Computed values

- La3Mg2Ag3 [P63/mcm]: r2SCAN plasma frequency ωp 2.51 eV, root-mean-square Fermi velocity 2.80 ×10⁵ m/s, product of resistivity and mean free path 24.0 ×10⁻¹⁶ Ω m², plasma frequency along the direction where it is lowest 2.12 eV, Drude plasma energy (maximum over directions) 3.14 eV, product of resistivity and electron mean free path along the most favourable axis 16.9 ×10⁻¹⁶ Ω m²